First-principles data

At the HISS level, the (100) orthorhombic AlAgZr surface (space group Cmcm, No. 63) (9.3 Å thick film) shows a WF of 3.54 eV.
At the r2SCAN level, a neutral Se vacancy (next to 2 Ti and 1 V) in a sheet of HfTiVSe6 (27-atom cell) shows a WF of 5.61 eV.
According to PBEsol, the (10-10) surface of IrRhPd (space group P-3m1) (4.7 Å film) has a WF of 5.27 eV.
At the r2SCAN level, the (100) orthorhombic SnCu5 surface (space group Cmmm, No. 65) (5.7 Å thick film) shows a WF of 4.63 eV.
At the vdW-DF level, the (110) tetragonal Ir2FeTi3 surface (space group P4/mmm, No. 123) (10.3 Å thick film) (remark: doubtful: the pseudopotential, basis or grid may have caused an error) shows a WF of 3.87 eV.
According to r2SCAN, the (100) surface of Au3SnSb2 (space group I4/mmm) (6.0 Å film) has a WF of 4.62 eV.
At the r2SCAN level, the (010) surface of W3Mo2Ni (space group Amm2) (6.4 Å film) shows a WF of 4.20 eV.
At the r2SCAN level, the (001) oP10-iron tetraboride surface (4.5 Å thick film) (remark: doubtful: a missing or small moment may come from starting with too little spin, or none) shows a WF of 5.42 eV.
At the LDA level, the (010) monoclinic Ga5ZnAg6 surface (space group C2/m, No. 12) (13.1 Å thick film) shows a WF of 4.58 eV.
According to r2SCAN+rVV10, a (010) slab of orthorhombic iron dinitride (FeN2) (space group Pnnm, No. 58) (9.1 Å thick film) has a WF of 4.33 eV.
According to r2SCAN, the (110) tetragonal Nb5Ta2 surface (space group I4/mmm, No. 139) (11.6 Å thick film) has a WF of 4.66 eV.
At the PBEsol level, the (10-10) hexagonal Cu3Mg2P surface (space group P63/mmc, No. 194) (4.3 Å thick film) shows a WF of 3.84 eV.